Q: What does rev-vdW-DF2 give for BH2OH adsorbed on the Mo (321) facet (remark: this method missed its lab check on binding energies)?
A: The ΔG_ads (harmonic approximation, 200 °C, 10 Pa) is -0.85 eV, the ΔG_ads (harmonic approximation, 300 °C, 10 Pa) is -0.58 eV and the ΔG_ads (harmonic approximation, 400 °C, 10 Pa) is -0.32 eV.